First-principles data

monoclinic Al₂Cu₃CoTi₂ (Pm, No. 6) by r2SCAN -> electronic density of states near the Fermi level (within about 0.4 eV) 0.644 states/eV per atom
ScHfPt4In2 (P-6m2), neutral Sc vacancy, 32-atom cell by r2SCAN+SOC -> electronic density of states near the Fermi level (within about 0.4 eV) 0.489 states/eV per atom